Computed values

WPd2 in Immm, orthorhombic, +1% biaxial strain in the (001) plane | EAM (force field) | energy relative to the unstrained structure 2.777 meV per atom | mean in-plane normal stress in the tension-positive convention 2.749 GPa
MgPd5 in Cmmm, orthorhombic, +2.4% biaxial strain in the (001) plane | PET-MAD-S 1.6 (machine-learned potential) | energy relative to the unstrained structure 4.691 meV per atom | mean in-plane normal stress in the tension-positive convention 1.910 GPa
Zr4Si2CN in P-3m1, trigonal, -1.5% biaxial strain in the (0001) plane | MACE-MPA-0 (machine-learned potential) | energy relative to the unstrained structure 6.098 meV per atom | mean in-plane normal stress in the tension-positive convention -4.023 GPa
VNi5 in C2/m, +1.5% uniaxial strain along [001], other dimensions held | PET-OMat-S (machine-learned potential) | energy relative to the unstrained structure 2.524 meV per atom | longitudinal stress in uniaxial tension (+) or compression (−) 4.801 GPa